Calculated properties

gaseous Co(O)H (name: hydridooxocobalt) was studied in binary-encounter-Bethe (BEB) theory on Hartree-Fock orbitals with an ωB97M-V threshold (remark: not checked against measurements; Hartree-Fock's electronic state may differ from DFT's), where its total electron-impact ionization cross section at 100 eV equals 4.64 Å², its total electron-impact ionization cross section at 200 eV equals 4.12 Å², its total electron-impact ionization cross section at 500 eV equals 2.74 Å² and its total electron-impact ionization cross section at 1000 eV equals 1.77 Å². Within binary-encounter-Bethe (BEB) theory on Hartree-Fock orbitals with an ωB97M-V threshold, gaseous GaH2Me (name: dihydrido(methyl)gallium) (remark: not checked against measurements) is found to have a total electron-impact ionization cross section at 100 eV of 6.70 Å², a total electron-impact ionization cross section at 200 eV of 5.35 Å², a total electron-impact ionization cross section at 500 eV of 3.28 Å² and a total electron-impact ionization cross section at 1000 eV of 2.06 Å².